DFT results

formula & space group & case & method & result \\
\hline
BaLa2SnO6 & R3 & -1.5% uniaxial strain along [0001] & DFT-r2SCAN & static dielectric constant 18.1 \\
Cu5Al & Cmmm & on the lattice of Ni5Al & DFT-PBEsol & density of states within about 0.2 eV of the Fermi level 0.286 states/eV per atom \\